Calculated properties

Formula; Symmetry; Theory; Remark; Energy of mixing ΔE_mix (reference states: Sn3N4 and Ge3N4, both in space group P63/m) [meV atom⁻¹]
monoclinic ordered Sn0.5Ge2.5N4; Pm, monoclinic; MS2; doubtful: it includes the strain energy of another functional's geometry; 33.66